Computed values

Zn$_{2}$Os$_{2}$Mn$_{4}$C in P4/mmm, tetragonal | r2SCAN with spin-orbit coupling in second variation | orbital contribution μ$_{L}$ to the moment of the most magnetic atom in r²SCAN: 0.003 μB
NiFe in Pmma, orthorhombic | r2SCAN with spin-orbit coupling in second variation | orbital contribution μ$_{L}$ to the moment of the most magnetic atom in r²SCAN: 0.051 μB
Pt$_{4}$CoFe$_{2}$Mn in P4/mmm, tetragonal | r2SCAN with spin-orbit coupling in second variation | orbital contribution μ$_{L}$ to the moment of the most magnetic atom in r²SCAN: 0.031 μB
Ga$_{2}$Ir$_{2}$OsMn$_{7}$ in P$\bar{4}$m2, tetragonal | r2SCAN with spin-orbit coupling in second variation | orbital contribution μ$_{L}$ to the moment of the most magnetic atom in r²SCAN: 0.038 μB